First-principles data

InSb2Se4Br (space group C2/m) by r²SCAN+rVV10 shifted to the HSE06 gap → computed absorption onset relative to the band gap 0.11 eV, lowest photon energy with direct absorption coefficient α_dir ≥ 10 μm⁻¹ 2.19 eV, coefficient of direct absorption for 589 nm light 7.6 per μm, maximum theoretical PV efficiency for a 0.5-micrometer-thick absorber (direct absorption only) 26.3 %